Simulation summary

- tetragonal Al2GaN3 in I-4m2, no. 119, (1 0 0)-oriented surface, 4.7 Å film: HSE06 ionization energy 5.98 eV